Calculated properties

Compound; System; Functional; Result
the gas-phase ligand exchange SiH3N(CH3)2 + SiF4 → SiH2FN(CH3)2 + SiHF3; -; ωB97X-D3(BJ); "distance between the newly bonded Si and F atoms in the first product 1.61 Å; Mayer bond order (MBO) of the newly formed Si–F bond in the first product 1.07; Hirshfeld partial charge on the Si atom of the first product 0.43 e; distance between the newly bonded Si and H atoms in the second product 1.46 Å; MBO(Si–H) for the new bond in the second product 0.97; Si Hirshfeld charge (product 2) 0.61 e"
an intermediate of the gas-phase ligand exchange RhF6 + SiH2I2 → RhF5I + SiH2FI; quartet, whose only reacting bonds are the old Rh-F and the new Si-F; ωB97X-D3(BJ); "silicon–fluorine distance for the bond that the reaction forms 1.66 Å; MBO of the Si–F bond that forms in the reaction 0.83"
vapor-phase conversion of SiF3CH3 and Al(CH3)3 into SiF2(CH3)2 and Al(CH3)2F by exchange of ligands; -; ωB97X-D3(BJ); "reacting Si-F bond length in reactant 1 1.58 Å; MBO(Si–F) for the reacting bond in the first reactant 1.15; q_Hirshfeld(Si) in the first reactant 0.59 e; Al–C interatomic distance for the bond undergoing reaction in the second reactant 1.96 Å; Al-C Mayer BO (reacting bond, reactant 2) 1.05; Hirshfeld charge on Al in the second reactant 0.59 e"
the transition state of the gas-phase abstraction SiF4 + GeH3 → SiF3 + GeH3F; doublet path; ωB97X-D3(BJ); "breaking Si–F bond length 2.03 Å; breaking-bond Si-F MBO 0.41; d(Ge–F) of the forming bond 1.88 Å; BO_Mayer(Ge–F) of the forming bond 0.58"
reactant complex of the gas-phase ligand exchange AlF3 + Si(CH3)3(N(CH3)2) → Al(N(CH3)2)F2 + SiF(CH3)3; calculated as a singlet; ωB97X-D3(BJ); "silicon–fluorine distance for the bond that the reaction forms 3.27 Å; MBO of the Si–F bond that forms in the reaction 0.02"
product complex of the gas-phase ligand exchange RuF5 + SiH3N(CH3)2 → Ru(N(CH3)2)F4 + SiH3F; 2S + 1 = 4; ωB97X-D3(BJ); "silicon–fluorine distance for the bond that the reaction forms 1.68 Å; MBO of the Si–F bond that forms in the reaction 0.77"
gas-phase conversion of SiF4 to SiCl3SiF3 via silylation by Si2Cl6 with release of SiCl3F; -; ωB97X-D3(BJ); "reacting Si-F bond length in reactant 1 1.57 Å; MBO(Si–F) for the reacting bond in the first reactant 1.20; q_Hirshfeld(Si) in the first reactant 0.69 e; d(Si–Si) of the reacting bond in the second reactant 2.31 Å; MBO of the reacting Si–Si bond in reactant 2 0.90; Hirshfeld charge of the reacting Si atom in the second reactant 0.24 e"